Q: What does PBEsol give for the fcc Ir(111)/bcc Mo(110)/fcc Ir(111) sandwich with 7 atomic layers of Mo (lowest layer named first, shared in-plane supercell holding 15:14:15 surface cells, peak strain 1.4%, angle between close-packed rows across the lower interface 11°, across the upper 11°, metal on both sides oriented alike) (remark: the same calculation in r2SCAN missed its lab check; an idealized interface)?
A: The work of adhesion between the Mo and the upper Ir is 5.43 J/m^2.